First-principles data

Calculations on AlH(CH3)2Cl* dissociating to Al(CH3)2Cl* + H* on Al/Cu-terminated θ-CuAl2(101) with r2SCAN+rVV10//rev-vdW-DF2 (remark: this method puts whole depositions too far uphill; a bond is so stretched that an adsorbate may be little more than its pieces) yield a reaction energy at infinite separation of the adsorbed species of -0.19 eV.
With harmonic transition-state theory on RPBE//rev-vdW-DF2, we obtain for the reaction Ti(N(CH3)2)3(Cp)* → Ti(CH3NCH2)(N(CH3)2)2(Cp)* + H* on Si/Ti-terminated C54-TiSi2(131) (axes a < b < c) (remark: a bond is so stretched that an adsorbate may be little more than its pieces; the barrier may be too low, as DFT didn't follow the whole path) a log10 of the site-normalized backward rate constant in s⁻¹ at unit coverages, 300 °C of 5.4.
Calculations on substitutional Zn on the Ti site at the maximum of the generalized stacking fault energy (GSFE) curve for 1/3[-12-10] slip on the (10-10) plane in titanium (P63/mmc) with PBEsol on r2SCAN geometries (remark: not checked against measurements) yield a segregation energy at the site closest to the fault plane (negative = bound) of 0.255 eV and a minimum segregation energy among sites near the fault, negative if attractive of -0.098 eV.
With DD-PBE0 on r2SCAN geometries, we obtain for interstitial Ag in amorphous TiO2 (q = +2, E_F = E_g/2 above the VBM, average of the lowest-energy sites of all cells) (remark: not checked against measurements; a learned potential made the glass; charge or spin leaves the guest in some cells) a solution energy referenced to the isolated Ag atom of -1.64 eV.
With HSE06 on r2SCAN geometries, we obtain for a Zn atom (bonded to 4 O; 2.43 Å from the defect) at interstitial H (charge +1; as a hydroxyl; nearest metals Zn at 2.4 Å, In at 2.5 Å, Zn at 2.7 Å, In at 2.7 Å and Ga at 3.0 Å) in amorphous multicomponent oxide with In, Ga and Zn cations in a mole ratio of 2:1:3 (remark: such values missed their lab check; a learned potential made the glass; includes a lasting rearrangement of the glass) a zinc-67 quadrupolar coupling C_Q of 23.3 MHz.
Calculations on an N atom (in C6H16HfN2; bonded to 2 C and Hf; accepting an H bond from O) of the adsorbed product of the step O-H* + O-Hf(NEtMe)3* → (O)2Hf(NEtMe)2* + HNEtMe (earlier: Hf(NEtMe)4 binds at O-H and loses NEtMe as HNEtMe) on hydroxylated monoclinic ZrO2(-111) surface (4.5 bridging OH/nm²) (at a coverage of 0.75/nm²) with r2SCAN ΔSCF on r2SCAN+rVV10 geometries (remark: its lab check passed, but had no case like this; the product may have lower forms) yield a binding energy E_b of the nitrogen 1s level with respect to the vacuum level of the surface without adsorbates (calibrated to one measured line) of 402.22 eV.
Calculations on an H on metal at an O vacancy holding one H (charge -1; with two electrons trapped on metals) in amorphous Ga-Zn oxide (Ga:Zn = 1:1) with r2SCAN meta-GGA (remark: such values missed their lab check, which had only other elements; a learned potential made the glass; some sites may ionize in a larger cell; some sites aren't minima in HSE06; some sites include a lasting rearrangement of the glass) yield an unsigned quadrupolar coupling C_Q of the ²H nucleus, average of 27 sites of 0.070 MHz, an unsigned quadrupolar coupling C_Q of the ²H nucleus, lowest value among 27 sites of 0.044 MHz, a highest absolute value of C_Q(²H) across 27 sites of 0.090 MHz, a ²H C_Q magnitude std. dev. (1σ, 27 sites) of 0.012 MHz, a mean magnitude of the nuclear quadrupole coupling constant C_Q of ²H over the 3 sites bonded to 1 Ga of 0.078 MHz and a mean magnitude of the nuclear quadrupole coupling constant C_Q of ²H over the 4 sites bonded to 2 Ga of 0.081 MHz.
With r2SCAN+rVV10, we obtain for one Ar atom in PSG with a 1:8 P:Si atomic ratio (modeled as Si32P4O74) (at one cell's bottleneck, in a ring of 9 Si, 1 P and 10 O atoms, centred 1.56 Å from the nearest atom of the undisturbed glass, closest contact Ar to O 2.63 Å) (remark: not checked against measurements; the glass is a bond-switching model) an energy barrier for permeation from the gas phase to the highest saddle point on the most favourable path through the glass of 1.47 eV, a diffusion energy barrier ΔE_diff (top of the easiest pathway through the glass, with the lowest-energy site as zero) of 1.77 eV and a ZPE-corrected minus uncorrected permeation barrier of 0.02 eV.